formula & symmetry & case & functional & remark & result \\
\hline
CuPd₁₄Pt & Amm2, #38 & neutral Pt-on-Pd antisite (site 3 of 7), 48-atom cell & DFT (PBEsol) & - & density of states within about 0.4 eV of the Fermi level 1.621 states/eV per atom \\
AgMo₃ & Cmmm, #65 & - & r2SCAN+rVV10 & - & energy of formation 0.26 eV per atom \\
RhMoZr₂ & P4/mmm, #123 & neutral Zr-on-Rh antisite, 32-atom cell & DFT (r2SCAN) & - & density of states within about 0.4 eV of the Fermi level 0.791 states/eV per atom \\
ordered Cd₀.₄Zn₀.₆S & C2, #5 & (100) surface, 8.8 Å film & DFT (r2SCAN) & - & ionization potential 5.82 eV \\
CoMg₄ & C2/c, #15 & Co-site Mn, 1 in 6 & DFT (r2SCAN) & - & density of states within about 0.4 eV of the Fermi level 0.422 states/eV per atom; spin polarisation near the Fermi level -20.63 %; net spin moment of the cell 10.45 μB; largest spin moment on one atom 3.947 μB \\
RbTe & Pbam & Ba substituting for Rb, 1 in 16 & DFT (r2SCAN) & - & substitution energy -0.72 eV \\
Bi₂Cs₄O₅ & Cm, #8 & - & DFT (PBEsol) & doubtful: two programs disagree under PBEsol & mean electron mass 1.20 electron masses \\
Zn₄AgBa₅ & P4/mmm, #123 & - & PET-OMat-S (machine-learned potential) & - & energy of formation -0.19 eV per atom \\